Computed values

[DFT-PBE] tetragonal lead titanate (space group P4mm), +1.5% uniaxial strain along [110], other dimensions held: E_strain = 1.798 meV atom⁻¹, uniaxial tensile stress (negative in compression) = 3.087 GPa
[PET-OMat-S (machine-learned potential)] orthorhombic InOF (indium oxyfluoride) (space group Fddd), +1.5% biaxial strain in the (010) plane: E_strain = 3.228 meV atom⁻¹, average of the two in-plane principal stresses (tension taken as positive) = 2.598 GPa
[rigid-ion Morse (force field)] monoclinic ordered Sn₀.₂₅Si₀.₇₅O₂ (space group C2/m), +1% biaxial strain in the (100) plane, other dimensions held: E_strain = 3.746 meV atom⁻¹, average of the two in-plane principal stresses (tension taken as positive) = 6.419 GPa
[DFT-PBEsol] vacancy-ordered double perovskite cesium platinum iodide, -1.2% biaxial strain in the (001) plane: E_strain = 0.678 meV atom⁻¹, average of the two in-plane principal stresses (tension taken as positive) = -0.229 GPa